According to PET-OMAD-S (machine-learned potential), orthorhombic CdSnS3 [Pnma] has a shear modulus (Hill average) of 19.61 GPa, a Young's modulus (Hill average) of 53.65 GPa, a Poisson's ratio (Hill average) of 0.368, a longitudinal speed of sound in a polycrystal of 4.281 km/s, a transverse speed of sound in a polycrystal of 1.956 km/s and an elastic Debye temperature of 237.1 K. According to EAM (force field), tetragonal PtAg8 [I4/mmm] has a shear modulus (Hill average) of 34.70 GPa, a Young's modulus (Hill average) of 93.68 GPa, an elastic constant C11 of 156.2 GPa, an elastic constant C12 of 57.63 GPa, an elastic constant C13 of 93.61 GPa and an elastic constant C33 of 135.6 GPa. According to PBEsol, orthorhombic ScGa2N3 [Imm2] has a shear modulus (Hill average) of 62.74 GPa, a Young's modulus (Hill average) of 167.5 GPa, a Poisson's ratio (Hill average) of 0.335, a longitudinal speed of sound in a polycrystal of 7.045 km/s and a transverse speed of sound in a polycrystal of 3.509 km/s. According to PET-MAD-S 1.6 (machine-learned potential), trigonal Li3LuAs2 [P-3m1] has a shear modulus (Hill average) of 46.49 GPa, a Young's modulus (Hill average) of 110.2 GPa, an elastic constant C11 of 128.5 GPa, an elastic constant C12 of 32.70 GPa, an elastic constant C13 of 21.43 GPa and an elastic constant C33 of 118.5 GPa. At the vdW-DF3-opt2 level, hexagonal RbBaCO3F [P-6m2] (remark: doubtful: the cell is unstable against strain in DFT) shows a shear modulus (Hill average) of 14.09 GPa, a Young's modulus (Hill average) of 37.98 GPa, an elastic constant C11 of 66.85 GPa, an elastic constant C12 of 46.02 GPa, an elastic constant C13 of 15.40 GPa and an elastic constant C33 of 87.39 GPa. At the WC level, tetragonal Na2MgH4 [I4/mmm] shows a shear modulus (Hill average) of 23.75 GPa, a Young's modulus (Hill average) of 57.04 GPa, an elastic constant C11 of 62.49 GPa, an elastic constant C12 of 13.17 GPa and an elastic constant C13 of 18.62 GPa. At the PET-OMAD-S (machine-learned potential) level, rock-salt calcium monoselenide [Fm-3m] shows a shear modulus (Hill average) of 32.33 GPa, a Young's modulus (Hill average) of 79.14 GPa, an elastic constant C11 of 111.3 GPa, an elastic constant C12 of 16.01 GPa, an elastic constant C44 of 24.83 GPa and a highest zone-centre vibration of the computed cell of 191.8 cm⁻¹. According to PET-OMat-S (machine-learned potential), cubic ScTiAl4 [F-43m] has a shear modulus (Hill average) of 80.65 GPa, a Young's modulus (Hill average) of 190.2 GPa, an elastic constant C11 of 210.4 GPa, an elastic constant C12 of 43.05 GPa, an elastic constant C44 of 78.70 GPa and a Poisson's ratio (Hill average) of 0.179. At the rVV10 level, Ga2In2Te5Se [Cm] shows a shear modulus (Hill average) of 10.15 GPa, a Young's modulus (Hill average) of 27.35 GPa and a Poisson's ratio (Hill average) of 0.347. According to SevenNet-l3i5 (machine-learned potential), rhombohedral ordered In0.8Ga0.2P0.8Sb0.2 [R3m] has a shear modulus (Hill average) of 27.81 GPa, a Young's modulus (Hill average) of 71.44 GPa, an elastic constant C11 of 94.83 GPa, an elastic constant C12 of 35.87 GPa, an elastic constant C13 of 32.37 GPa and an elastic constant C33 of 106.7 GPa. At the PET-OMAD-S (machine-learned potential) level, cubic TaIrCuAl [F-43m] shows a shear modulus (Hill average) of 14.30 GPa, a Young's modulus (Hill average) of 41.93 GPa, an elastic constant C11 of 208.0 GPa, an elastic constant C12 of 203.5 GPa, an elastic constant C44 of 37.67 GPa and a Poisson's ratio (Hill average) of 0.466. According to PET-OMAD-S (machine-learned potential), tetragonal Zr6Zn4InSn [I4/mmm] has a shear modulus (Hill average) of 45.36 GPa, a Young's modulus (Hill average) of 118.9 GPa, a highest zone-centre vibration of the computed cell of 229.5 cm⁻¹, an energy of mixing from Zr3Zn2In and Zr3Zn2Sn in the P4/mmm structure of -7.191 meV/atom, a Poisson's ratio (Hill average) of 0.310 and a longitudinal speed of sound in a polycrystal of 4.654 km/s.